First-principles data

r2SCAN predicts that silicon replacing aluminum in amorphous LaAlO3 (arithmetic mean over sites) (remark: the same calculation in HSE06 failed its lab check; a learned potential made the glass) has an E(+1/0) - E_VBM of 3.96 eV, an acceptor ionization energy (0/−1) of 3.55 eV and an E(+1/−1) - E_VBM of 3.76 eV. r2SCAN gives amorphous Hf-La-Al-Si-O (cation ratio Hf:La:Al:Si = 30:30:21:19) (remark: a learned potential made the glass) an ε(0) of 15.453. r2SCAN+rVV10 predicts that amorphous germanium-tellurium-selenium (24 at.% Ge, 22 at.% Te and 54 at.% Se) (remark: a learned potential made the glass; this method failed its lab check; its conductivities tend to be low) has an Allen–Feldman thermal conductivity κAF at T = 100 K of 0.121 W m-1 K-1, an Allen–Feldman thermal conductivity κAF at T = 150 K of 0.127 W m-1 K-1, an Allen–Feldman thermal conductivity κAF at T = 200 K of 0.130 W m-1 K-1, an Allen–Feldman thermal conductivity κAF at T = 250 K of 0.131 W m-1 K-1, an Allen–Feldman thermal conductivity κAF at T = 400 K of 0.133 W m-1 K-1 and an Allen–Feldman thermal conductivity κAF at T = 500 K of 0.134 W m-1 K-1. r2SCAN+rVV10 predicts that amorphous Sn-Hf-Ga-O (cation ratio Sn:Hf:Ga = 60:24:16) (remark: a learned potential made the glass) has a mass per unit volume of 7.117 g/cm^3, a Young's modulus E of 136.092 GPa, an average number of nearest neighbors per cation of 5.870, a mean nearest-neighbour bond distance of 2.063 Å and a ΔE_form of -2.248 eV atom⁻¹.